Calculated properties

[r2SCAN] Mo₃CrB₄ [Amm2]: total magnetic moment per atom = 0.22 Bohr magnetons per atom
[HSE06] NaCa₂IO₆ [P2₁/c]: calculated smallest valence-to-conduction band separation at the same k-point = 5.03 eV, calculated band-gap energy (incl. SOC) = 4.90 eV, calculated lowest direct bandgap including spin-orbit interaction = 5.03 eV